First-principles data

compound & symmetry & system & method & remark & result \\
\hline
MgZnHgTe3 & No. 44 & (1 0 0) slab, d_slab = 11.2 Å & r2SCAN+D3(BJ) & - & surface energy 0.38 J/m² \\
MoSeTe & No. 156 & two-dimensional structure, 1-layer & LDA & - & cleavage energy 0.26 J/m² \\
Pt10TlInAsP & No. 25 & - & GGA-PBEsol & - & density of states within about 0.4 eV of the Fermi level 0.241 states/eV per atom; energy of mixing from Pt10Tl2AsP and Pt10In2AsP in the Pmmm structure -0.074 meV/atom \\
Ga2NAs & No. 160 & - & GGA-PBEsol & - & lattice constant a 3.575 Å; lattice constant c 18.07 Å \\
Bi2InSbTe6 & - & point defect V_Te^× (next to 2 Bi and 1 In) in a sheet, supercell size: 20 atoms, reference: pure elements & SCAN & doubtful: it includes the strain energy of another functional's geometry & formation energy 1.18 eV \\
Ca3MgF8 & Pm-3m & - & GGA-PBEsol & - & density 3.293 g/cm³; mean distance to the nearest neighbour 2.247 Å; lattice constant a 5.308 Å; mean distance from Ca to its 8 nearest neighbours 2.325 Å; mean distance from Mg to its 8 nearest neighbours 2.221 Å \\
CuP2 & P21/c & (110) surface, 7.1 Å film & GGA-PBE & doubtful: it includes the strain energy of another functional's geometry & surface energy 0.74 J/m² \\
MgCdZnTe3 & No. 156 & (11-20) slab, d_slab = 4.5 Å & PBE0@PBE & - & ionization potential 6.50 eV \\
TiNb7N8 & Pmm2 & Ta substituting for Nb (site 5 of 5), 14.3% Ta & LDA & - & density of states within about 0.4 eV of the Fermi level 0.280 states/eV per atom \\
Cu2AsBr & P3m1 & (11-20) surface, 5.3 Å film & RPBE & doubtful: it includes the strain energy of another functional's geometry & surface energy -0.05 J/m² \\
ScZrGa2Ge2 & No. 38 & (0 1 0) slab, d_slab = 3.9 Å & r²SCAN & - & work function 4.12 eV \\
TiCr3Fe4S8 & P-3m1 & - & LDA & not the ground state; doubtful: the average over energy may be far from the value at the Fermi level itself, and can even change the other way & spin polarisation near the Fermi level -37.04 % \\